## Rh(CH₃)Cl₂/Rh(111) adsorption system
rev-vdW-DF2 results
remark: this method missed its lab check
E_form using solid Rh and CH₄, HCl and H₂ gases as references: -0.74 eV

## CH3C(CH)CH adsorbed on Mo(110)
optB88-vdW//rev-vdW-DF2 results
remark: the same calculation in rev-vdW-DF2 missed its lab check
E_form using CH₄ gas and H₂ gas as references: 2.18 eV

## cyclic C(C(C)₂)CCC(CH₃)(O)CHCH adsorbed on Ru(101̄1)
rev-vdW-DF2 results
remark: this method missed its lab check
energy of formation from CH₄(g), H₂O(g) and H₂(g): 10.31 eV

## CH₃NC adsorbed on Ru/Si-terminated CsCl-type RuSi(110)
optB88-vdW//rev-vdW-DF2 results
remark: the same calculation in rev-vdW-DF2 missed its lab check
energy of formation from CH₄(g), NH₃(g) and H₂(g): 2.49 eV

## amorphous InGaZnO₄ (quenching rate = 270 K/ps) containing one interstitial O₂ molecule, adjacent to a void, where the charge 0 state is a triplet O₂ molecule with no metal bound to either O, Fermi energy at the conduction band edge, relative to gaseous O₂
HISS results
remark: a learned potential made the glass; not checked against measurements, and a related check on crystals missed; without dispersion; one site in one model
E_f (q = 0): 0.37 eV

## CH₂C adsorbate on the Al/Sc-terminated Al₃Sc(111) facet
RPBE//rev-vdW-DF2 results
remark: the same calculation in rev-vdW-DF2 missed its lab check
E_form using CH₄ gas and H₂ gas as references: 2.95 eV

## interstitial H near the interfaces of SiO₂ on 4H-SiC(0001) and (000-1), 0.3 Å into the amorphous SiO2 from interface 2, the C face, (000-1), of 4H-SiC against SiO2, bonded to 1 C + 1 Si at charge +1, bonded to 1 Si at charge -1, Fermi level at the VBM of 4H-SiC, against H2 molecules
HISS results
remark: one site in one model; not converged with the cell's size; its depth differs with its charge; not checked against measurements
E_f (q = -1): 4.28 eV

## molecular N₂ interstitial defect in a-In₂O₃, for EF at the CB minimum and a reservoir of N₂ gas, at the edge of a void where it settles at charge 0 as undissociated N₂, one N having zero metal coordination and its partner attached to In at 2.58 Å
DD-PBE0 results
remark: a learned potential made the glass; not checked against measurements; without dispersion; one site in one model; includes a lasting rearrangement of the glass
E_f (q = 0): 1.62 eV

## interstitial F in amorphous In-Zn oxide (In:Zn = 1:3), mean over sites, Fermi level at the conduction band minimum, against ½F2
HSE06 (relaxed in HSE06) results
remark: a learned potential made the glass; not checked against measurements
E_f (q = -1): -2.75 eV

## CHCHCHCHCCHO adsorbed on Ir(211)
optB88-vdW//rev-vdW-DF2 results
remark: the same calculation in rev-vdW-DF2 missed its lab check
energy of formation from CH₄(g), H₂O(g) and H₂(g): 4.81 eV

## MoO₂(HBr)(NH)Br(ads) on β-Mo₂N(001) (Mo/N-term.)
r2SCAN+rVV10//rev-vdW-DF2 results
remark: the same calculation in rev-vdW-DF2 missed its lab check; some starts fell apart, so it may be short-lived
formation energy (reference states: Mo(s), HBr(g), NH₃(g), H₂O(g), H₂(g)): -5.33 eV

## OCFO/Cu(111) adsorption system
RPBE//rev-vdW-DF2 results
remark: the same calculation in rev-vdW-DF2 missed its lab check
formation energy referenced to gas-phase H₂O, CH₄, HF and H₂: 2.69 eV

## cyclo[C(CH2)CCHCHCH] adsorbed on Si-terminated ZrSi2(021) (axes c < a < b)
r2SCAN+rVV10//rev-vdW-DF2 results
remark: the same calculation in rev-vdW-DF2 missed its lab check
E_form using CH₄ gas and H₂ gas as references: 6.40 eV

## CH₃CH₂CH₂CH₂/Co(0001) adsorption system
r2SCAN+rVV10//rev-vdW-DF2 results
remark: the same calculation in rev-vdW-DF2 missed its lab check
E_form using CH₄ gas and H₂ gas as references: 2.07 eV

## Ti(N(CH3)2)2(NH3)Cl adsorbed on N/Ti-terminated TiN(100)
rev-vdW-DF2 results
remark: this method missed its lab check
formation energy (reference states: Ti(s), CH₄(g), NH₃(g), HCl(g), H₂(g)): -1.55 eV

## CH2CHCHCH adsorbed on Si-terminated hexagonal MoSi2(10-11)
optB88-vdW//rev-vdW-DF2 results
remark: the same calculation in rev-vdW-DF2 missed its lab check
E_form using CH₄ gas and H₂ gas as references: 3.45 eV